Hf4In5Al (space group P4/m) was studied in r2SCAN meta-GGA, where its V/N equals 21 A^3/atom.